First-principles data

Crystal; Symmetry; System; Theory; Remark; Result
bare (111)-oriented rhodium surface; -; "surface Rh atom (bonded to H and 9 Rh, and to C of the adsorbate; 0.1 Å above the adsorbate-free surface's top heavy atom) beside reacted GaMe3 (split into CH3Ga (on Rh) and 2 × CH3 (on Rh)), surface coverage 1.01 nm⁻²"; PBEsol ΔSCF on r2SCAN+rVV10 geometries; "its lab check passed, but had no case like this; other products may be lower"; "Fermi-referenced Rh 3d5/2 XPS binding energy calibrated to a single measured peak 307.06 eV; rhodium 3d5/2 core-electron binding energy shift (ΔCEBE) from the same level in the substrate -0.16 eV"
cyclo[CH(Si)CHCHCHCH] adsorbed on Mo/Si-terminated tetragonal MoSi2(110); -; -; optB88-vdW//rev-vdW-DF2; the same calculation in rev-vdW-DF2 missed its lab check; reaction energy to form it from the gases SiH₄, CH₄ and H₂ 4.76 eV
an extra La atom in amorphous Al2O3; -; Fermi level at mid-gap; DD-PBE0 on r2SCAN geometries; "not checked against measurements; a learned potential made the glass"; equilibrium charge state 3 e
polar o-Hf₀.₂₅Zr₀.₇₅O₂ with 6.25% of the cations replaced by Sc and 1.56% of the O sites left vacant as compensation; -; zero stress, one Zr₂₃Hf₇Sc₂O₆₃ special quasirandom structure (SQS); DFT (PBEsol); not checked against measurements; "Hill bulk modulus, B_H 208 GPa; G_H 99 GPa"
amorphous form of InGaZnO₄; -; "H atom (neighbours In at 1.83 Å (which has 5 O), Zn at 2.02 Å (4 O), In at 2.17 Å (4 O); nearest O at 2.31 and 2.62 Å) at interstitial H (charge -1; as H on metal; nearest metals In at 1.8 Å, Zn at 2.0 Å, In at 2.2 Å, In at 2.7 Å and Zn at 2.8 Å)"; HSE06 on r2SCAN geometries; "such values missed their lab check, which had only other elements; a learned potential made the glass; usually not the lowest form at this charge"; "NQCC C_Q for ²H 0.051 MHz; EFG asymmetry parameter η 0.32"
reaction AlBr* + H* → Al* + HBr* on Al-terminated γ-TiAl(110); -; -; RPBE//rev-vdW-DF2; "may include the slab's own magnetism; only an estimate, as no saddle converged; the top lies below the separated reactants or products"; transition-state energy relative to the separately adsorbed reactants 2.38 eV
interstitial Cu in amorphous As₂Se₃; -; Fermi level in the centre of the gap; DD-PBE0 on r2SCAN geometries; "the same calculation in r2SCAN missed its lab check; a learned potential made the glass; no lower charge was tried; the guest binds to a flaw of the glass in some cells"; equilibrium charge state -1 e
aqueous reaction in which H₂O₂ oxidizes the silicon–silicon bond of SiHF-Si on an edge of the hydrogen-capped ten-silicon cage representing the silicon (100) face; -; 3 extra explicit H2O, [etchant] = 1 M, multistep oxidation pathway; LC-ωPBE-D3(BJ)/SMD//B3LYP-D4; this method missed its lab check; "free energy of the pre-reaction complex with respect to the isolated reactants at 25 °C 28.9 kJ/mol; relative Gibbs energy of the intermediate adduct (25 °C, separated reactants taken as zero) 44.0 kJ/mol; TS2 free energy at 25 °C referenced to infinitely separated reactants (Si-O bond making, Si-Si and O-O bond breaking, 2 H transfers) 108.4 kJ/mol; free energy of the product complex with respect to the isolated reactants at 25 °C -464.4 kJ/mol"
SiClF on Si-terminated NbSi₂(101̄2); -; -; r2SCAN+rVV10//rev-vdW-DF2; the same calculation in rev-vdW-DF2 missed its lab check; energy of formation from HF(g), SiH₄(g), HCl(g) and H₂(g) -2.61 eV
diamond cubic Si; Fd-3m; interstitial vanadium (V, which isn't a vacancy), net spin 4 μB at charge +1 and 5 μB at charge 0; hybrid DFT (HSE06); "the spin is unsure; this level is far from its measurements; such values missed their lab check"; "PL band width W(0 K) for electron capture by the +1 state 0.07 eV; PL FWHM (0 K, hole capture, initial charge 0) 0.07 eV"
Al–ligand bond cleavage on Al-terminated Al₃Ta(110) (Al(CH₃CH(CH₂)CH₃)Cl* → AlCl* + CH₃CH(CH₂)CH₃*); -; -; harmonic transition-state theory on RPBE//rev-vdW-DF2; no saddle, and the path may rise further; "lg(k_fwd/s⁻¹) at 200 °C 5.4; lg(k_fwd/s⁻¹) at 300 °C 6.6; lg(k_fwd/s⁻¹) at 400 °C 7.5; log10 of the site-normalized backward rate constant in s⁻¹ at unit coverages, 300 °C 11.5"
bare monoclinic HfO2(-111); -; "surface O atom (bonded to 2 Hf, and to Mo of the adsorbate; 0.2 Å above the adsorbate-free surface's top heavy atom) beside reacted MoF6 (split into F5Mo (on Hf and O) and F (on Hf)), coverage 0.76 per nm²"; r2SCAN on r2SCAN+rVV10 geometries; "other products may be lower; less sure, as electrons probably drifted into a level that the hole pulls down"; final-state partial charge on O from Bader analysis, including the charge of the core hole -0.69 e
B3 aluminum phosphide; -; -; HSE06 (partly with r2SCAN force constants) + 3- and 4-phonon and isotope scattering; not checked against measurements; "mode-averaged phonon scattering rate at room temperature for a frequency of 1 THz 2.6 ns⁻¹; mode-averaged phonon scattering rate at room temperature for a frequency of 1.5 THz 5.3 ns⁻¹; mode-averaged phonon scattering rate at room temperature for a frequency of 2 THz 6.7 ns⁻¹; mode-averaged phonon scattering rate at room temperature for a frequency of 3 THz 25 ns⁻¹; mode-averaged phonon scattering rate at room temperature for a frequency of 4 THz 43 ns⁻¹; mode-averaged phonon scattering rate at room temperature for a frequency of 6 THz 55 ns⁻¹"
zinc-blende indium phosphide; F4̄3m, No. 216; Cl_P center, charge +2, atom: P with 4 In at 2.51 to 2.59 Å, 4.2 Å from the defect; HSE06 ΔSCF on r2SCAN geometries; "such values missed their lab check, which had only other elements; one k-point can split like atoms by about 0.3 eV"; ΔE_B(P 2p) relative to the perfect crystal 0.58 eV
reaction TiCl₄(g) + 4 SiH₂Cl₂(g) → TiSi₂(s) + 2 SiCl₂(g) + 8 HCl(g); -; -; ωB97M(2) with measured sublimation enthalpies and rev-vdW-DF2's formation energy of the solid; the same calculation in ωB97M-V missed its lab check; Δ_rH(298 K) 8.23 eV
zinc-blende GaAs; F-43m; N on As's site next to a vacancy of As, charge -1, C1 symmetry; RPBE at r2SCAN's lattice; -; average distance between the defect N and its 4 neighbouring Ga atoms in a supercell of 64 lattice sites sampled at a single k-point 2.085 angstrom
W-substitutional Ir in freestanding ML 2H-WS₂; -; -; r2SCAN+rVV10; -; stable charge state at midgap Fermi level 0.00 e
hydroxylated α-cristobalite SiO₂(101) with 4.9 single silanols per nm²; -; reaction O-H* + Sn(NMe2)4 → O-Sn(NMe2)3* + HNMe2 (first ligand exchange), periodic surface cell, 1.63 nm²; RPBE//r2SCAN+rVV10; not checked against measurements; "precursor-state adsorption energy before reaction (negative = bound) 0.04 eV; net reaction energy including product desorption, from separated reactants to separated products -0.74 eV; E_rxn with the gaseous product still adsorbed, relative to the separated reactants -0.25 eV; desorption energy E_des (gaseous product) -0.49 eV"
O_i defect in amorphous In-Ga-Zn oxide, cation ratio In:Ga:Zn = 2:1:1; -; site where the 0 charge state forms a peroxide anion, one O coordinated to three In at 2.25, 2.27 and 2.28 Å, the other to two In at 2.15 and 2.59 Å; HISS; "a learned potential made the glass; not checked against measurements, and a related check on crystals missed; a single hole may be bound too weakly; one site in one model; a lower form of another sort isn't counted"; effective U of the defect -0.10 eV
third transition state in the aqueous cleavage of the Si-Si bond of SiH2(SiH3)-SiH3 (a cluster model of silicon) by water (helped by NH3); -; "3 further explicit waters, etchant at 1 mol/L, associative path; at this point: H transfer"; ωB97M-V/SMD//B3LYP-D4; -; "IAO partial charge of the central Si 0.83 e; IAO atomic charge on the departing Si atom -0.08 e"
rock-salt magnesium oxide; -; (Vac_O + N_O) complex, ground-state configuration in each charge state; DD-r2SCAN; not checked against measurements; relaxation volume ΔV_rel of the 0 charge state 5.6 Å³
CNH₂(a) → NH₂(a) + C(a), IrAl(110), Al/Ir termination; -; -; RPBE//rev-vdW-DF2; the surface itself rearranges; E_TS − E_IS, with the adsorbed reactant as initial state 1.71 eV
gas-phase dissociation ZnMeBr⁺ → ZnMe + Br⁺; -; -; ωB97M-V//ωB97X-D3(BJ); not checked against measurements; energy change on dissociation at 0 K 5.64 eV
*SiHCl₃ → *SiCl₃ + *H over Co(0001); -; -; optB88-vdW//rev-vdW-DF2; not checked against measurements; Δ_rE for separately adsorbed species -1.35 eV
gas-phase reaction InCl2(Me-amd) → InCl2 + Me-amd; -; Me-amd: N,N'-dimethylacetamidinato; a collision-limit estimate on r2SCAN-D4//PBE0-D3(BJ); not checked against measurements; "upper limit of log10 k∞ (k∞ in s⁻¹) at 200 °C -15.4; upper limit of log10 k∞ (k∞ in s⁻¹) at 300 °C -9.3; upper limit of log10 k∞ (k∞ in s⁻¹) at 400 °C -5.0"
gaseous RuO2H2; -; name: dihydridodioxoruthenium; ωB97M-V//ωB97X-D3(BJ); -; ground state multiplicity M 1
Al adatom on Al-terminated Cmmm Al2Ti(001); -; most stable ideal termination, axes chosen so that a < b; RPBE + transition-state theory with r2SCAN vibrations; "the same calculation in r2SCAN missed its lab check on pure metals' adatoms; this ideal face wouldn't be stable in equilibrium"; log10 of the surface-defect hopping diffusivity in cm²/s at 300 °C, transverse to [100] -9.0
zirconium–technetium neutral-atom pair in isolation; -; lowest-energy electronic solution found, vs. two non-interacting atoms; scalar-relativistic r2SCAN; not checked against measurements; "pair interaction energy at an interatomic distance of 0.7 Å 839.8 eV; pair interaction energy at an interatomic distance of 0.8 Å 508.5 eV; pair interaction energy at an interatomic distance of 0.9 Å 303.0 eV"
BaZn₂Sn₂; P4/nmm, No. 129; crystal structure from r2SCAN; DFT (r2SCAN); -; average Fermi velocity 10.5 ×10⁵ m/s
dissociative electron ionisation of isolated W(C₆H₆)(CO)₃ (products: W(C₆H₆)(CO)₂, CO⁺, 2 e⁻); -; -; ωB97M-V//ωB97X-D3(BJ); not checked against measurements; thermochemical onset at 0 K 16.69 eV
Al(N(CH3)2)(iPr-amd) adsorbed on Al/Ni-terminated NiAl(110); -; iPr-amd: N,N'-diisopropylacetamidinate; rev-vdW-DF2; -; "q_Bader(ads) 0.36 e; adsorption-induced work function shift Δφ for a surface area of 1.64 nm² per adsorbate -1.21 eV; highest harmonic vibrational frequency of the adsorbate 3065 1/cm"
MoF₆ adsorbed on a freestanding MoS₂ monolayer with one S vacancy per 16 top-layer S sites; -; adsorbed as the whole molecule, 0.72 per square nanometre; r2SCAN+rVV10; the gap nearly closes, so it's sensitive to the cell and method; "total Bader charge summed over the adsorbate atoms, net of nuclear charge -0.16 e; adsorption-induced vacuum level shift 0.23 eV"